PBEsol predicts that Au2CuSn3 (P-6m2) has a DOS near E_F (about ±0.4 eV) of 0.329 states/eV per atom.
r2SCAN gives a neutral Ti vacancy in TiAl2 (Cmmm) (36-atom cell) a DOS near E_F (about ±0.4 eV) of 0.468 states/eV per atom.
PBE gives a Sn-for-As substitution (Sn(As)) in tetragonal CoMnLi₂As₂ (P4̄m2) (with 25% tin) (remark: doubtful) a DOS near E_F (about ±0.4 eV) of 0.519 states/eV per atom, a spin polarization near E_F of -4.94 %, a M_tot per cell of 3.485 μ_B and a max. atomic spin moment m_s of 2.579 μ_B.
PBE gives a neutral Hf-on-W antisite (Hf(W)) in cubic ordered Hf₀.₅Ti₀.₅W₂ (F4̄3m) (supercell of 24 atoms) a DOS near E_F (about ±0.4 eV) of 0.557 states/eV per atom.
r2SCAN+rVV10 predicts that a neutral vanadium-on-W antisite (site 2 of 2) in orthorhombic NbW₂VS₈ (Pmm2) (supercell of 24 atoms) has a DOS near E_F (about ±0.4 eV) of 0.283 states/eV per atom, a spin polarization near E_F of -23.98 %, a M_tot per cell of 3.811 μ_B and a max. atomic spin moment m_s of 1.194 μ_B.
GFN1-xTB (tight binding) gives rhombohedral B₅N₃As₂ (R3m) a DOS near E_F (about ±0.4 eV) of 0.028 states/eV per atom, a Hill shear modulus of 163.9 GPa, an E_Hill of 397.1 GPa, an elastic constant C11 of 423.1 GPa, an elastic constant C12 of 123.5 GPa and an elastic constant C13 of 95.29 GPa.
LDA gives a neutral Se-on-S antisite in NbMoSSe3 (P3m1) (24-atom cell) (remark: doubtful) a DOS near E_F (about ±0.4 eV) of 0.383 states/eV per atom.
PBEsol gives trigonal AuCu₃Sn₄ (P3̄m1) a DOS near E_F (about ±0.4 eV) of 0.360 states/eV per atom.
PBEsol predicts that a neutral C vacancy (next to 3 Hf and 3 Ta) in Hf2TaC3 (P-3m1) (24-atom cell) has a DOS near E_F (about ±0.4 eV) of 0.243 states/eV per atom.
r2SCAN+rVV10 gives monoclinic TiTa₂C₃ (C2/m) (-0.75% biaxial strain in the (112̄0) plane ({110} of the parent cubic lattice)) a DOS near E_F (about ±0.4 eV) of 0.295 states/eV per atom.
TPSS gives a Hf-for-Ti substitution (Hf(Ti)) in orthorhombic TiSi (Cmmm) (with 25% hafnium) a DOS near E_F (about ±0.4 eV) of 0.610 states/eV per atom.
r2SCAN gives a Zn-for-Co substitution (Zn(Co)) in rhombohedral PtCo₃Si₄ (R3) (site fraction 1/12) (remark: doubtful: the average over energy may be far from the value at the Fermi level itself, and can even change the other way) a DOS near E_F (about ±0.4 eV) of 0.364 states/eV per atom.